{"formula": "Y3CrC3", "sg": "Cmcm", "xc": "r2SCAN", "average Y Bader charge [e]": 1.74, "average Cr Bader charge [e]": 0.62, "average C Bader charge [e]": -1.94}